DFT results

Q: What does GGA-PBEsol give for neutral C on the Si site in Ge2SiC (space group No. 115) (supercell size: 32 atoms)?
A: The density of states N(E) averaged over approximately E_F ± 0.4 eV is 0.083 states/eV per atom.

Task: estimate the DFT-LDA result for Zr-site Nb in cubic Laves phase ZrCo2 (doped with 12.5% niobium).
Answer: density of states N(E) averaged over approximately E_F ± 0.4 eV 1.293 states/eV per atom

Q: What does r²SCAN give for Ta-site Nb (next to 6 Te) in TaSTe (space group No. 187) (doped with 25% niobium) (remark: doubtful)?
A: The density of states N(E) averaged over approximately E_F ± 0.4 eV is 0.801 states/eV per atom.

Task: estimate the GGA-PBEsol result for Ca2AuAgSb4 (space group No. 115).
Answer: density of states N(E) averaged over approximately E_F ± 0.4 eV 0.492 states/eV per atom

Q: What does GGA-PBE give for Au-site In (site 2 of 2) in Au3Ag3Sn2 (space group No. 38) (1 in every 12 substituted) (remark: doubtful)?
A: The density of states N(E) averaged over approximately E_F ± 0.4 eV is 0.327 states/eV per atom.

Q: What does WC give for Au substituting for Cu in CoCuO4 (space group Cmmm) (1 in 4)?
A: The density of states N(E) averaged over approximately E_F ± 0.4 eV is 0.681 states/eV per atom, the near-E_F spin polarization is -24.54 %, the total spin magnetic moment of the cell is 7.499 Bohr magnetons and the max. atomic spin moment m_s is 0.892 Bohr magnetons.

Task: estimate the GGA-PBEsol result for Ti-site W in ZrTiC2 (space group No. 166) (doped with 25% tungsten).
Answer: density of states N(E) averaged over approximately E_F ± 0.4 eV 0.261 states/eV per atom

Task: estimate the GGA-PBEsol result for neutral Pt on the Nb site in A15 Nb3Pt (supercell size: 32 atoms).
Answer: density of states N(E) averaged over approximately E_F ± 0.4 eV 0.982 states/eV per atom

Q: What does GGA-PBEsol give for ScV3NiN5 (space group No. 38)?
A: The density of states N(E) averaged over approximately E_F ± 0.4 eV is 0.550 states/eV per atom.

As measured, Sr (fcc, Fm-3m) has a shear modulus of 6.1 GPa and a Young's modulus of 16 GPa.
Task: estimate the revPBE result for bcc Sr.
Answer: density of states N(E) averaged over approximately E_F ± 0.4 eV 1.081 states/eV per atom, shear modulus (VRH average) 11.77 GPa, Hill-averaged Young's modulus 29.08 GPa, single-crystal elastic constant C11 26.34 GPa, single-crystal elastic constant C12 14.31 GPa and single-crystal elastic constant C44 18.39 GPa

Task: estimate the PBE+D3(BJ) result for Sb substituting for Te (site 3 of 5) in W2Mo2Se3Te5 (space group Pm) (20% Sb).
Answer: density of states N(E) averaged over approximately E_F ± 0.4 eV 0.390 states/eV per atom

Q: What does GGA-PBE give for Ti3Nb3Al2C4 (space group No. 164)?
A: The density of states N(E) averaged over approximately E_F ± 0.4 eV is 0.316 states/eV per atom.

Task: estimate the GGA-PBE result for neutral interstitial Al in WAl12 (space group No. 204) (supercell size: 26 atoms).
Answer: density of states N(E) averaged over approximately E_F ± 0.4 eV 0.302 states/eV per atom

Task: estimate the PBE+D3(BJ) result for Mo3ReS4Te4 (space group No. 6).
Answer: density of states N(E) averaged over approximately E_F ± 0.4 eV 0.247 states/eV per atom

Task: estimate the DFT-LDA result for a neutral Mo vacancy defect in PtMoSe3Te (space group No. 156) (supercell size: 24 atoms).
Answer: density of states N(E) averaged over approximately E_F ± 0.4 eV 0.721 states/eV per atom

Task: estimate the GGA-PBEsol result for Al-site Sn in Li3Al2 (space group No. 166) (+1% biaxial strain in the (0001) plane (cubic {111}), 1 in 14 substituted).
Answer: density of states N(E) averaged over approximately E_F ± 0.4 eV 0.181 states/eV per atom